PBE+U predicts that BFN (P4/mmm, #123) (biaxial ε_∥ = -3%, (110) plane) (remark: not the ground state) has a density of states within about 0.2 eV of the Fermi energy of 0.045 states/eV per atom, a spin polarisation near the Fermi level of 43.37 % and a largest on-site spin moment of 4.178 μB.

PBEsol gives LaNiGa₂ (Cmmm, #65) a density of states within about 0.2 eV of the Fermi energy of 0.719 states/eV per atom.

PBE gives Pd₇Ga₃ (C2/m, #12) (biaxial ε_∥ = -2%, (001) plane) a density of states within about 0.2 eV of the Fermi energy of 0.290 states/eV per atom, a total energy per atom referenced to zero strain of 8.551 meV per atom and a mean in-plane normal stress in the tension-positive convention of -4.629 GPa.

revTPSS predicts that AlVC2 (P3m1) has a density of states within about 0.2 eV of the Fermi energy of 0.264 states/eV per atom.

r2SCAN gives TaNb2N3 (P-6m2) a density of states within about 0.2 eV of the Fermi energy of 0.064 states/eV per atom.

PBE gives CeRuPO (P4/nmm, #129) (at a pressure of 10 GPa) (remark: doubtful: the average over energy may be far from the value at the Fermi level itself, and can even change the other way) a density of states within about 0.2 eV of the Fermi energy of 1.084 states/eV per atom.

revTPSS predicts that InBNP (P3m1, #156) has a density of states within about 0.2 eV of the Fermi energy of 0.348 states/eV per atom.

PBEsol predicts that Hf₂Rh (I4/mcm, #140) (biaxial ε_∥ = -1%, (100) plane) has a density of states within about 0.2 eV of the Fermi energy of 1.403 states/eV per atom, a total energy per atom referenced to zero strain of 0.454 meV per atom and a mean in-plane normal stress in the tension-positive convention of -0.339 GPa.

PBEsol gives a sheet of TiSe2 (on the lattice of TiS2) a density of states within about 0.2 eV of the Fermi energy of 0.357 states/eV per atom.

PBE predicts that a 2D sheet of IrAsI (biaxially strained in plane by +3%) has a density of states within about 0.2 eV of the Fermi energy of 0.796 states/eV per atom.

RPBE gives Re₂Zn (I4/mmm, #139) a density of states within about 0.2 eV of the Fermi energy of 0.377 states/eV per atom and a mean Fermi speed of 5.208 10⁵ m/s.

PBEsol gives TaNi2 (I4/mmm) a density of states within about 0.2 eV of the Fermi energy of 0.446 states/eV per atom and a mean Fermi speed of 4.118 10⁵ m/s.

LDA gives ZrTaTi2Si4 (Cmmm) (-2.25% biaxial strain in the (001) plane) a density of states within about 0.2 eV of the Fermi energy of 0.540 states/eV per atom.

PBE+D3(BJ) predicts that TaMoS₄ (Pm, #6) (+2.4% (001) biaxial strain, out-of-plane dimension fixed) has a density of states within about 0.2 eV of the Fermi energy of 0.426 states/eV per atom, a total energy per atom referenced to zero strain of 15.65 meV per atom and a mean in-plane normal stress in the tension-positive convention of 5.888 GPa.

PBEsol gives PbBi (P4/mmm, #123) (-3% (110) biaxial strain, out-of-plane dimension fixed) a density of states within about 0.2 eV of the Fermi energy of 0.499 states/eV per atom, a mean Fermi speed of 11.76 10⁵ m/s and a mean in-plane normal stress in the tension-positive convention of -3.872 GPa.

r²SCAN+rVV10 gives AuScSTe (R3m) (remark: doubtful) a density of states within about 0.2 eV of the Fermi energy of 0.035 states/eV per atom.

PBEsol gives h-yttrium orthoferrite (P6₃/mmc, #194) (spin-unpolarized) a density of states within about 0.2 eV of the Fermi energy of 1.259 states/eV per atom and an energy relative to the ferromagnetically initialized state of 942.8 meV per Fe atom.

PBEsol predicts that PbSc₂NbO₆ (R32, #155) has a density of states within about 0.2 eV of the Fermi energy of 0.529 states/eV per atom.

AM05 predicts that CuZn₄ (C2/m, #12) (+2% uniaxial deformation along [100]) has a density of states within about 0.2 eV of the Fermi energy of 0.179 states/eV per atom.

r²SCAN+SOC predicts that TaSi₂C₃ (P3m1, #156) has a density of states within about 0.2 eV of the Fermi energy of 0.314 states/eV per atom.

PBE predicts that LiPSe₂ (P4/mmm, #123) (remark: doubtful) has a density of states within about 0.2 eV of the Fermi energy of 0.282 states/eV per atom.

PBEsol gives a 2D sheet of TiVO₄ a density of states within about 0.2 eV of the Fermi energy of 0.557 states/eV per atom, a spin polarisation near the Fermi level of 99.82 % and a largest on-site spin moment of 0.754 μB.

WC gives TiNbAlC (P-3m1, #164) (+2.4% uniaxial deformation along [1-100]) (remark: doubtful: the k-mesh, or the interpolation on it, may be too coarse) a density of states within about 0.2 eV of the Fermi energy of 0.306 states/eV per atom.

PBE predicts that ordered Ba₀.₅Sr₀.₅RuO₃ (Imm2, #44) (biaxial ε_∥ = +2.4%, (001) plane) has a density of states within about 0.2 eV of the Fermi energy of 0.393 states/eV per atom, a spin polarisation near the Fermi level of -44.61 %, a largest on-site spin moment of 1.342 μB, a total energy per atom referenced to zero strain of 11.58 meV per atom and a mean in-plane normal stress in the tension-positive convention of 6.041 GPa.

PBE predicts that Ru₂Pt (P6₃/mmc, #194) has a density of states within about 0.2 eV of the Fermi energy of 1.147 states/eV per atom.

PW91 gives ordered Zr₀.₅Ti₀.₅N (P-3m1, #164) a density of states within about 0.2 eV of the Fermi energy of 0.417 states/eV per atom and a mean Fermi speed of 3.682 10⁵ m/s.

WC predicts that PdCo₃ (R-3m, #166) (biaxial ε_∥ = -1.5%, (0001) plane) has a density of states within about 0.2 eV of the Fermi energy of 1.130 states/eV per atom, a mean Fermi speed of 2.977 10⁵ m/s, a spin polarisation near the Fermi level of -69.89 % and a largest on-site spin moment of 1.793 μB.

LAK gives Ti₄WC₅ (R-3m, #166) a density of states within about 0.2 eV of the Fermi energy of 0.199 states/eV per atom.

PBE predicts that PdTe2 (P-3m1) (on the lattice of NiTe2) has a density of states within about 0.2 eV of the Fermi energy of 0.485 states/eV per atom.

PBE predicts that MnFe₂Co₃ (Cmmm, #65) (remark: doubtful) has a density of states within about 0.2 eV of the Fermi energy of 0.355 states/eV per atom and a spin polarisation near the Fermi level of 16.63 %.

rSCAN gives cobalt monoboride (Pnma, #62) (-2.4% uniaxial deformation along [010]) (remark: doubtful) a density of states within about 0.2 eV of the Fermi energy of 0.253 states/eV per atom.

PBE predicts that rock salt hafnium mononitride has a density of states within about 0.2 eV of the Fermi energy of 0.310 states/eV per atom.